bare Cu(111) against SiOCH (modelled by methylated amorphous SiO2 with 2.8 Si-CH3 and 1.4 OH per nm²), initial uptake of bis(cyclopentadienyl)ruthenium after the inhibitor butylphosphonic acid (100 Pa; a full layer wherever it stays), precursor supplied at 10 Pa
functional: transition-state theory on r2SCAN+rVV10 (no better than guessing on published processes)
remark: this method missed its lab check on sticking probabilities; first steps on ideal surfaces, not a film's selectivity; one patch of a glass that a learned potential made; the slab may have a lower form; this approach missed its lab check on selectivity; uptake on Cu(111) is rough
log10[uptake rate on Cu(111) / uptake rate on SiOCH] at 150 °C: -28.6
log10[uptake rate on Cu(111) / uptake rate on SiOCH] at 250 °C: -23.0
log10[uptake rate on Cu(111) / uptake rate on SiOCH] at 350 °C: -19.2